r2SCAN run on La2Pt3CuSi4 (space group P-4m2) (remark: metallic, and in good metals electrons carry most of the heat) finished: Pugh's ductility index (B/G) = 2.22, longitudinal sound velocity v_L = 4.91 km/s, transverse elastic wave velocity v_t = 2.61 km/s, average sound velocity = 2.91 km/s, Debye temperature = 330 K, lower limit of lattice thermal conductivity = 0.82 W/(m·K)
r2SCAN run on Nb2W3B2 (space group C2/m, #12) (remark: metallic, and in good metals electrons carry most of the heat) finished: Pugh's ductility index (B/G) = 1.90, longitudinal sound velocity v_L = 6.03 km/s, transverse elastic wave velocity v_t = 3.35 km/s, average sound velocity = 3.73 km/s, Debye temperature = 467 K, lower limit of lattice thermal conductivity = 1.2 W/(m·K)
r2SCAN+rVV10 run on In2TeS2 (space group I41md, #109) finished: Pugh's ductility index (B/G) = 1.54, longitudinal sound velocity v_L = 2.89 km/s, transverse elastic wave velocity v_t = 1.71 km/s, average sound velocity = 1.89 km/s, Debye temperature = 179 K, lower limit of lattice thermal conductivity = 0.36 W/(m·K)
r2SCAN run on Ta2Nb3B6 (space group Cmmm, #65) (remark: metallic, and in good metals electrons carry most of the heat) finished: Pugh's ductility index (B/G) = 1.31, longitudinal sound velocity v_L = 7.69 km/s, transverse elastic wave velocity v_t = 4.73 km/s, average sound velocity = 5.22 km/s, Debye temperature = 704 K, lower limit of lattice thermal conductivity = 2.0 W/(m·K)
r2SCAN+U run on Ba2MnHfO6 (space group Fm-3m, #225) finished: Pugh's ductility index (B/G) = 1.50, longitudinal sound velocity v_L = 6.54 km/s, transverse elastic wave velocity v_t = 3.88 km/s, average sound velocity = 4.30 km/s, Debye temperature = 543 K, lower limit of lattice thermal conductivity = 1.4 W/(m·K)
r2SCAN+U run on Ba2MnO4 (space group Pnma) finished: Pugh's ductility index (B/G) = 2.93, longitudinal sound velocity v_L = 4.29 km/s, transverse elastic wave velocity v_t = 2.08 km/s, average sound velocity = 2.34 km/s, Debye temperature = 272 K, lower limit of lattice thermal conductivity = 0.72 W/(m·K)
r2SCAN run on ZrPd3Zn2 (space group P4/mmm, #123) (remark: metallic, and in good metals electrons carry most of the heat) finished: Pugh's ductility index (B/G) = 3.38, longitudinal sound velocity v_L = 4.68 km/s, transverse elastic wave velocity v_t = 2.16 km/s, average sound velocity = 2.43 km/s, Debye temperature = 291 K, lower limit of lattice thermal conductivity = 0.81 W/(m·K)
r2SCAN run on MgP3O9 (space group Cc, #9) finished: Pugh's ductility index (B/G) = 1.16, longitudinal sound velocity v_L = 5.61 km/s, transverse elastic wave velocity v_t = 3.55 km/s, average sound velocity = 3.90 km/s, Debye temperature = 498 K, lower limit of lattice thermal conductivity = 1.3 W/(m·K)